At the r²SCAN+rVV10 level, a surface Ta atom (bonded to 10 Ta, and to W and 2 Cl of the adsorbate; level with the adsorbate-free surface's top heavy atom; one of 4 alike) beside the adsorbed product of the step WCl5 → WCl4* + Cl* on adsorbate-free Ta (110) facet (surface concentration Γ = 0.81 nm⁻²) (remark: the product may have lower forms) shows a smallest bond length d(Ta–Ta) of 2.75 Å, a largest bonded Ta–Ta distance of 3.50 Å, a bond length between surface Ta and adsorbate W of 2.59 Å, a length of the shortest tantalum–chlorine bond to the adsorbate of 2.75 Å and a maximum bond length r_max(Ta–Cl_ads) of 2.80 Å.